Calculated properties

r2SCAN gives Ba₄PtO₆ (R3̄c) a formation energy from the elements of -2.4 eV/atom. r²SCAN+rVV10 predicts that the Cu interstitial (Cuᵢ) in Cd₅Te₄Se (P3m1) (remark: may include the filling of a band) has a binding energy of a single interstitial Cu atom of -1.71 eV.